Calculated properties

Q: What does SCAN give for monoclinic Si3GeO8 (C2, no. 5)?
A: The CBM effective mass is 0.58 m₀.

Q: What does DFT (PBE) give for tetragonal intermetallic RhAl3 (P4/mmm, no. 123)?
A: The calculated density is 4.979 g/cc, the average nearest-neighbour interatomic distance is 2.660 Å, the unit-cell parameter a is 2.855 Å, the c is 7.521 Å and the ⟨d_NN⟩ (Rh site, 12-fold coordination) is 2.681 Å.

Task: estimate the DFT (PBE) result for tetragonal Ca2AlNbO6 (calcium aluminum niobium oxide) (P4/mmm, no. 123).
Answer: C33 284.6 GPa and C44 79.51 GPa

Q: What does DFT (PBEsol) give for orthorhombic K3TaNb2O9 (potassium tantalum niobium oxide) (Cmmm, no. 65) (+1% uniaxial strain parallel to [010])?
A: The E_strained − E_unstrained is 0.994 meV atom⁻¹ and the applied uniaxial stress (σ > 0 for tension) is 2.723 GPa.